[dielectric-dependent r²SCAN hybrid on r²SCAN geometries] silicon [#227], 90° Shockley partial dislocation with an Ti interstitial, Burgers vector 1/6⟨112⟩, line along ⟨110⟩, glide plane (111), core structure: glide set, with the double-period reconstruction, one defect per 15.4 Å of line (remark: the same calculation in r2SCAN missed its lab check): binding energy to the dislocation in charge state +1 (positive = attractive) = 0.42 eV
[RPBE on PBEsol geometries] copper [#225], substitutional Pd on the Cu site at the 1/2⟨110⟩ edge dislocation, dislocation with b = 1/2⟨110⟩ lying along ⟨112⟩ in the (111) slip plane, defect–image distance 8.7 Å along the line (remark: the same calculation in r2SCAN missed its lab check): defect–dislocation binding energy, positive for attraction = 0.11 eV
[r²SCAN] gallium nitride [#186], Ti_Ga at a c-type screw threading dislocation, screw dislocation, b = [0001], line parallel to b, lowest-energy core configuration found, 1 defect per 10.4 Å of dislocation length (remark: this method missed its lab check in Si): segregation energy to the dislocation with EF at VBM + 1.02 eV, sign chosen so that positive means attraction = 0.95 eV, segregation energy to the dislocation with EF at VBM + 2.25 eV, sign chosen so that positive means attraction = 1.01 eV
[HSE06 on r²SCAN geometries] gallium arsenide [#216], interstitial Ni at the core of the 90° Shockley partial dislocation with As core atoms, Burgers vector 1/6⟨112⟩, line along ⟨110⟩, glide plane (111), core structure: glide set, with the double-period reconstruction, one defect per 16.0 Å of line (remark: the same calculation in r2SCAN missed its lab check in Si; includes the potential of a charged line, which depends on the cell): segregation energy to the dislocation with EF at VBM + 0.25 eV, sign chosen so that positive means attraction = 0.40 eV, segregation energy to the dislocation with EF at VBM + 1.11 eV, sign chosen so that positive means attraction = 1.91 eV
[RPBE on PBEsol geometries] Al [Fm-3m], Ru on Al's site at the 1/2⟨110⟩ edge dislocation, Burgers vector 1/2⟨110⟩, line along ⟨112⟩, glide plane (111), one defect per 9.8 Å of line (remark: the same calculation in r2SCAN missed its lab check): defect–dislocation binding energy, positive for attraction = 0.19 eV
[RPBE on PBEsol geometries] molybdenum [#229], Mo-site Ar impurity at the screw dislocation (b = 1/2⟨111⟩), Burgers vector b = 1/2⟨111⟩, ξ = ⟨111⟩, linear defect density of 1 per 8.1 Å (remark: the same calculation in r2SCAN missed its lab check in other metals): defect–dislocation binding energy, positive for attraction = 1.37 eV
[r²SCAN] SiC [P63mc], C vacancy at the C core of the basal 30° Shockley partial, 4H polytype, Burgers vector 1/3⟨1-100⟩, line along ⟨11-20⟩, glide plane (0001), core structure: glide set, with its core atoms paired along the line, one defect per 12.3 Å of line (remark: this method missed its lab check in Si): defect–dislocation binding energy at midgap EF, q = 0 at the core and q = +2 in the bulk, positive for attraction = 3.70 eV, binding energy to the dislocation in charge state +1 (positive = attractive) = 3.22 eV, binding energy to the dislocation in charge state 0 (positive = attractive) = 3.76 eV
[GGA-PBEsol] tungsten [#229], substitutional Co on the W site at the 1/2⟨111⟩ edge dislocation, dislocation with b = 1/2⟨111⟩ lying along ⟨112⟩ in the (110) slip plane, defect–image distance 7.7 Å along the line (remark: the same calculation in r2SCAN missed its lab check): defect–dislocation binding energy, positive for attraction = 1.81 eV
[RPBE on PBEsol geometries] iridium [#225], Ir_i at the pure edge dislocation, b = (1/2)⟨110⟩,, dislocation with b = 1/2⟨110⟩ lying along ⟨112⟩ in the (111) slip plane, defect–image distance 9.4 Å along the line (remark: the same calculation in r2SCAN missed its lab check in other metals; may not be converged with the cell's size): defect–dislocation binding energy, positive for attraction = 7.59 eV
[GGA-PBEsol] Rh [Fm-3m], interstitial Rh at the 1/2⟨110⟩ 60° dislocation, Burgers vector 1/2⟨110⟩, line along ⟨110⟩, glide plane (111), one defect per 8.0 Å of line (remark: the same calculation in r2SCAN missed its lab check in other metals; may not be converged with the cell's size): defect–dislocation binding energy, positive for attraction = 4.42 eV